Within rev-vdW-DF2, the band of the antisymmetric Si-Cl stretch of Cl bonded to Si (2 modes per cell) at the reacting site after the step SiHCl3(g) → SiCl3* + H* (at the two atoms of one dimer (bare Si and bare Si)) on clean, 2×1-reconstructed (001) face of silicon (cell covering 2.4 square nanometres) (remark: the product may have lower forms) is found to have an intensity-weighted mean harmonic frequency of 538 cm-1.